DFT results

[r²SCAN] ZnAl2Se4 in I-42m: electron mass (in the ab plane) = 0.21 m_e, electron mass (along c) = 0.24 m_e
[r²SCAN+U] LaCe2O4I in P4/mmm: electron mass (in the ab plane) = 1.5 m_e, electron mass (along c) = 1.3 m_e
[r²SCAN+rVV10] C15H7NO3 in P21: electron mass (at 2° from a) = 1.7 m_e, electron mass (along b) = 2.7 m_e, electron mass (at 2° from the normal to the ab plane) = 9.2 m_e
[r²SCAN+rVV10] PtC10N2H8Br2Cl2 in P-1: electron mass (at 20° from [1−10]) = 3.4 m_e, electron mass (at 16° from a) = 5.0 m_e, electron mass (at 18° from [1−1−1]) = 7.5 m_e
[r²SCAN] magnesium zinc lead arsenide MgZnPbAs₂ in P3m1: electron mass (in the ab plane) = 0.36 m_e, electron mass (along c) = 0.11 m_e
[r²SCAN] sodium iridium thallium hydride NaIrTl₂H₆ in P3̄m1: electron mass (in the ab plane) = 0.48 m_e, electron mass (along c) = 2.0 m_e
[r²SCAN+rVV10] β-lead phosphate: electron mass (in the ab plane) = 0.55 m_e, electron mass (along c) = 0.80 m_e
[r²SCAN] CuP₃O₈ in C2/m: electron mass (at 8° from [101]) = 0.50 m_e, electron mass (along b) = 0.53 m_e, electron mass (at 10° from [10−1]) = 1.2 m_e